η-Ti4Fe2O; r2SCAN; ΔH_f -0.96 eV per atom
hexagonal TiRhZn6 (space group P-6m2); r2SCAN; ΔH_f -0.23 eV per atom
Mn5Ru3 (space group Cmmm); r2SCAN; ΔH_f -0.14 eV per atom
rhombohedral YMg2Au4Al (space group R-3m); r2SCAN; ΔH_f -0.65 eV per atom
trigonal V2MoSe4S2 (space group P3m1); r2SCAN+rVV10; ΔH_f -0.87 eV per atom
tetragonal Ta4FeNi (space group I422); r2SCAN; ΔH_f -0.12 eV per atom
monoclinic KScSiSe4 (space group P21/m); r2SCAN+rVV10; ΔH_f -1.28 eV per atom
C11H14N2O4 (space group P-1); r2SCAN+rVV10; ΔH_f -0.18 eV per atom